| Formula | Case | Theory | Remark | Result |
|---|---|---|---|---|
| Ru(0001), with a quarter layer of O in hcp hollows (2×2) | N atom (bonded to H and 2 Si) of intact adsorbed SiMe3(NHSiMe3), coverage 0.99 per nm² | r²SCAN+rVV10 | - | interatomic distance between bonded N and H atoms 1.02 Å; interatomic distance between bonded N and Si atoms 1.73 Å; z coordinate relative to the highest non-hydrogen atom of the slab without adsorbate 2.5 Å |
| AlN(10-10), with one NH2 on each top Al and one H on each top N | surface N atom (bonded to H and 3 Al; donating an H bond to N; 1.8 Å below the surface's top heavy atom; one of 6 alike) | r²SCAN+rVV10 | - | interatomic distance between bonded N and H atoms 1.03 Å; smallest bond length d(N–Al) 1.88 Å; maximum N–Al bond length 1.90 Å; d(H···N) of the donated H-bond 2.24 Å |
| β-Si3N4(0001) with 6.0 NH2 and 6.0 NH per nm² | surface N atom (bonded to 2 H and Si, and to Hf of the adsorbate; donating an H bond to N; level with the adsorbate-free surface's top heavy atom) beside intact adsorbed HfCl4, coverage 0.67 per nm² | r²SCAN+rVV10 | - | interatomic distance between bonded N and H atoms 1.03 Å; interatomic distance between bonded N and Si atoms 1.80 Å; distance from surface N to the bonded Hf atom of the adsorbate 2.34 Å; d(H···N) of the donated H-bond 1.95 Å |
| (0001) surface of α-quartz (SiO2) with 9.7 geminal silanol groups per nm² | N atom (in C12H31N4W; bonded to H, 2 C and W; donating an H bond to O) of reacted W(NtBu)2(NMe2)2 (turned into C12H31N4W (with H from the slab, on O)), coverage = 0.70/nm2 | r²SCAN+rVV10 | other products may be lower | interatomic distance between bonded N and H atoms 1.02 Å; interatomic distance between bonded N and C atoms 1.47 Å; interatomic distance between bonded N and W atoms 2.30 Å; d(H···O) of the donated H-bond 2.00 Å; z coordinate relative to the highest non-hydrogen atom of the slab without adsorbate 1.9 Å |
| gaseous di-sec-butylamine (HNsBu2) | N atom (bonded to H and 2 C), in the isolated-molecule limit | r²SCAN+rVV10 | - | interatomic distance between bonded N and H atoms 1.01 Å; smallest bond length d(N–C) 1.46 Å; maximum N–C bond length 1.47 Å |
| a-Al2O3 functionalized with OH at 7.2 groups/nm² | N atom (bonded to 2 H and N, and to Al of the surface) of intact adsorbed N2H4, coverage = 0.90/nm2 | r²SCAN+rVV10 | one small patch, and a learned potential made the glass; the surface is metastable, as it has a lower form | interatomic distance between bonded N and H atoms 1.02 Å; nitrogen–nitrogen bond length 1.44 Å; d(N–Al_surf) 2.07 Å; z coordinate relative to the highest non-hydrogen atom of the slab without adsorbate 0.0 Å |
| O-covered Mo(110) (0.50 ML, threefold sites, 2×1) | N atom (bonded to H, C and N; donating an H bond to O) of intact adsorbed 1,2,4-triazole, coverage = 0.89/nm2 | r²SCAN+rVV10 | - | interatomic distance between bonded N and H atoms 1.02 Å; interatomic distance between bonded N and C atoms 1.33 Å; nitrogen–nitrogen bond length 1.36 Å; d(H···O) of the donated H-bond 1.95 Å; z coordinate relative to the highest non-hydrogen atom of the slab without adsorbate 1.8 Å |
| hydroxylated monoclinic HfO2(-111), with 2.3 terminal OH and 2.3 bridging OH per nm² | N atom (in C8H25N4Sn; bonded to H, 2 C and Sn; donating an H bond to O) of reacted Sn(NMe2)4 (turned into C8H25N4Sn (with H from the slab, on Hf and O)), coverage 0.76 per nm² | r²SCAN+rVV10 | other products may be lower | interatomic distance between bonded N and H atoms 1.04 Å; smallest bond length d(N–C) 1.47 Å; maximum N–C bond length 1.48 Å; interatomic distance between bonded N and Sn atoms 2.47 Å; d(H···O) of the donated H-bond 1.76 Å; z coordinate relative to the highest non-hydrogen atom of the slab without adsorbate 1.5 Å |
| (OH + H)/GaN(10-10) (one Ga-OH bond per top Ga, one N-H bond per top N) | surface N atom (bonded to H and 3 Ga; donating an H bond to O; 1.7 Å below the surface's top heavy atom; one of 6 alike) | r²SCAN+rVV10 | - | interatomic distance between bonded N and H atoms 1.02 Å; smallest bond length d(N–Ga) 1.94 Å; maximum N–Ga bond length 1.95 Å; d(H···O) of the donated H-bond 2.26 Å |
| (2×1)-reconstructed Si(100) surface with one Si–NH2 and one Si–H per dimer, all Si–NH2 on the same side of the row | surface N atom (bonded to H and Si, and to Si of the adsorbate; donating an H bond to N; level with the adsorbate-free surface's top heavy atom) beside the adsorbed product of the step N-H* + SiMe3(NMe2) → N-SiMe3* + HNMe2, coverage = 0.85/nm2 | r²SCAN+rVV10 | the product may have lower forms | interatomic distance between bonded N and H atoms 1.02 Å; interatomic distance between bonded N and Si atoms 1.73 Å; distance from surface N to the bonded Si atom of the adsorbate 1.73 Å; d(H···N) of the donated H-bond 2.26 Å |
| clean Rh(111) | N atom (in H3N2; bonded to H and N, and to 2 Rh of the surface) of the adsorbed product of the step N2H4 → NHNH2* + H* (N2H4 dissociates at a bond to H), coverage = 1.01/nm2 | r²SCAN+rVV10 | the product may have lower forms | interatomic distance between bonded N and H atoms 1.02 Å; nitrogen–nitrogen bond length 1.44 Å; d(N–Rh_surf) 2.07 Å; z coordinate relative to the highest non-hydrogen atom of the slab without adsorbate 1.7 Å |
| clean W(110) | N atom (bonded to H and 2 Si, and to W of the surface) of intact adsorbed SiMe3(NHSiMe3), coverage = 0.88/nm2 | r²SCAN+rVV10 | at best metastable, as a reacted form is lower | interatomic distance between bonded N and H atoms 1.03 Å; interatomic distance between bonded N and Si atoms 1.80 Å; d(N–W_surf) 2.56 Å; z coordinate relative to the highest non-hydrogen atom of the slab without adsorbate 2.7 Å |
| bare cubic TaN(100), distorted | surface N atom (bonded to H and 4 Ta; 0.3 Å above the adsorbate-free surface's top heavy atom) beside reacted HCOOH (split into CHO2 (on Ta) and H (on N)), coverage 0.65 per nm² | r²SCAN+rVV10 | the thin slab distorts; the surface is metastable, as it has a lower form; other products may be lower | interatomic distance between bonded N and H atoms 1.03 Å; smallest bond length d(N–Ta) 2.25 Å; maximum N–Ta bond length 2.30 Å |